First-principles data

* Al$_4$NiAg$_3$ [No. 123]: PBEsol (remark: without LO-TO splitting) ω$_{max}$(Γ) 334 cm⁻¹
* PtNi [R-3m], +1% biaxial strain in the (11-20) plane: HSE06 (remark: without LO-TO splitting) ω$_{max}$(Γ) 215 cm⁻¹
* InAl3N3P [P3m1]: SevenNet-l3i5 (machine-learned potential) (remark: without LO-TO splitting) ω$_{max}$(Γ) 698 cm⁻¹
* Ca$_2$CO$_4$ [No. 62], cell parameters taken from Ca$_2$SiO$_4$: r²SCAN (remark: without LO-TO splitting) ω$_{max}$(Γ) 980 cm⁻¹